Q: What does r²SCAN+D3(BJ) give for rhombohedral PdZnF6(11-20) surface (R-3) (12.5 Å film)?
A: The computed bandgap is 1.15 eV.